Simulation summary

compound	system	theory	remark	result
a-C:H (20 at.% H, mass density 2.796 g cm⁻³)	-	r2SCAN+rVV10	a learned potential made the glass	Young's modulus 543.965 GPa; mean coordination 3.642; mean bond length 1.506 Å; formation energy 0.421 eV/atom; pressure 17.131 GPa
a-Pb-Te-O (cation ratio Pb:Te = 40:60)	-	r2SCAN with HSE06's shift	a learned potential made the glass	calculated Tauc gap 3.554 eV; refractive index at 633 nm 2.266
amorphous Si59Ca41 oxynitride with 37% N	-	DFT (r2SCAN)	a learned potential made the glass	static dielectric constant 10.968
a-Ta-Zn-Si-O (cation ratio Ta:Zn:Si = 54:30:16)	-	DFT (r2SCAN)	a learned potential made the glass	static dielectric constant 14.040
a-Al2HfO5	Fe at the Al position, site average	hybrid DFT (HSE06)	this method missed its lab check; a learned potential made the glass; often inside a band	vertical level above valence band (charge 0 to +1) -0.24 eV; vertical level below conduction band (charge 0 to +1) 5.96 eV
a-Sn-W-Zn-O (cation ratio Sn:W:Zn = 69:16:15)	-	r2SCAN+rVV10	a learned potential made the glass	Cahill-Pohl minimum thermal conductivity at 300 K 0.87 W/(m K); Cahill-Pohl minimum thermal conductivity at high temperature 0.96 W/(m K); longitudinal speed of sound 4.65 km/s; transverse speed of sound 2.49 km/s
amorphous Zr2Al2O7	Nb on Al's site, mean over sites	hybrid DFT (HSE06)	this method failed its lab check; a learned potential made the glass	effective correlation energy U (charge +1) 0.77 eV; effective correlation energy U (charge 0) 0.57 eV
a-Sn-In-Si-O (cation ratio Sn:In:Si = 38:32:30)	-	r2SCAN+rVV10	a learned potential made the glass	Cahill-Pohl minimum thermal conductivity at 300 K 0.90 W/(m K); Cahill-Pohl minimum thermal conductivity at high temperature 1.0 W/(m K); longitudinal speed of sound 4.89 km/s; transverse speed of sound 2.57 km/s
a-SiTe2Se	-	r2SCAN+rVV10	a learned potential made the glass; this method failed its lab check; its conductivities tend to be low	Allen-Feldman thermal conductivity (600 K) 0.120 W/(m K)
a-Zn-Sn-Ga-O (cation ratio Zn:Sn:Ga = 74:19:7)	-	DFT (r2SCAN)	a learned potential made the glass	static dielectric constant 13.272
a-(Hf0.54Si0.27Zr0.19)O2	-	r2SCAN+rVV10	a learned potential made the glass	harmonic heat capacity (500 K) 0.421 J/(g K); harmonic heat capacity (600 K) 0.439 J/(g K)
a-Si-Zn-O (cation ratio Si:Zn = 60:40)	-	r2SCAN+rVV10	a learned potential made the glass	density 3.23 g/cm³
amorphous gallium-tellurium-sulfur (8 at.% Ga, 80 at.% Te and 12 at.% S)	-	r2SCAN+rVV10	a learned potential made the glass; the alloy has partly unmixed; this method failed its lab check; its conductivities tend to be low	Allen-Feldman thermal conductivity (100 K) 0.130 W/(m K); Allen-Feldman thermal conductivity (150 K) 0.135 W/(m K); Allen-Feldman thermal conductivity (200 K) 0.137 W/(m K); Allen-Feldman thermal conductivity (250 K) 0.138 W/(m K); Allen-Feldman thermal conductivity (400 K) 0.139 W/(m K); Allen-Feldman thermal conductivity (500 K) 0.139 W/(m K)
amorphous silver-arsenic-antimony-selenium (15 at.% Ag, 15 at.% As, 20 at.% Sb and 50 at.% Se)	-	r2SCAN+rVV10	a learned potential made the glass	harmonic heat capacity (100 K) 0.208 J/(g K); harmonic heat capacity (150 K) 0.239 J/(g K); harmonic heat capacity (200 K) 0.253 J/(g K); harmonic heat capacity (250 K) 0.260 J/(g K); harmonic heat capacity (300 K) 0.264 J/(g K); harmonic heat capacity (400 K) 0.268 J/(g K)
amorphous tin-germanium-tellurium-selenium (6 at.% Sn, 21 at.% Ge, 38 at.% Te and 35 at.% Se)	-	r2SCAN+rVV10	a learned potential made the glass; its conductivities tend to be high	Cahill-Pohl minimum thermal conductivity at 300 K 0.24 W/(m K); Cahill-Pohl minimum thermal conductivity at high temperature 0.25 W/(m K); longitudinal speed of sound 2.19 km/s; transverse speed of sound 1.18 km/s
amorphous Y2O3	Yb on Y's site, mean over sites	hybrid DFT (HSE06)	this method failed its lab check; a learned potential made the glass	transition level above valence band (0/-1) 4.44 eV; transition level below conduction band (0/-1) 0.75 eV
a-Ta2O5	native O interstitial, site-averaged, electron reservoir at the VBM and atomic reservoir of O2 molecules	hybrid DFT (HSE06)	this method failed its lab check; a learned potential made the glass	formation energy (charge +1) -0.71 eV; formation energy (charge 0) 1.14 eV; formation energy (charge -1) 3.58 eV; formation energy (charge -2) 5.19 eV
a-Si31.6Al7.9O31.5N29	-	r2SCAN+rVV10	a learned potential made the glass	density 2.85 g/cm³
amorphous Fe68Ta16P9Cu7	-	DFT (r2SCAN)	a learned potential made the glass; some cells are partly ordered	harmonic heat capacity (500 K) 0.326 J/(g K); harmonic heat capacity (600 K) 0.329 J/(g K)
amorphous germanium-silicon-selenium (31 at.% Ge, 35 at.% Si and 34 at.% Se)	-	r2SCAN+rVV10	a learned potential made the glass; its conductivities tend to be high	Cahill-Pohl minimum thermal conductivity at 300 K 0.55 W/(m K); Cahill-Pohl minimum thermal conductivity at high temperature 0.58 W/(m K); longitudinal speed of sound 4.04 km/s; transverse speed of sound 2.36 km/s
amorphous germanium-silicon-tellurium-selenium (13 at.% Ge, 18 at.% Si, 22 at.% Te and 47 at.% Se)	-	r2SCAN with HSE06's shift	a learned potential made the glass	refractive index at 1550 nm 2.754
a-Al-Ge-Si-O (cation ratio Al:Ge:Si = 55:40:5)	-	r2SCAN with HSE06's shift	a learned potential made the glass	calculated Tauc gap 4.653 eV; refractive index at 633 nm 1.716
amorphous Ni54N27Zr19	-	DFT (r2SCAN)	a learned potential made the glass; the alloy has partly unmixed; this method failed its lab check	total thermal conductivity (100 K) 1.41 W/(m K); total thermal conductivity (150 K) 1.98 W/(m K); total thermal conductivity (200 K) 2.51 W/(m K); total thermal conductivity (250 K) 3.03 W/(m K); total thermal conductivity (400 K) 4.54 W/(m K); total thermal conductivity (500 K) 5.55 W/(m K)
a-IGTO (Sn:Ga:In = 34:33:33)	-	r2SCAN+rVV10	a learned potential made the glass	harmonic heat capacity (100 K) 0.169 J/(g K); harmonic heat capacity (150 K) 0.250 J/(g K); harmonic heat capacity (200 K) 0.313 J/(g K); harmonic heat capacity (250 K) 0.361 J/(g K); harmonic heat capacity (300 K) 0.396 J/(g K); harmonic heat capacity (400 K) 0.440 J/(g K)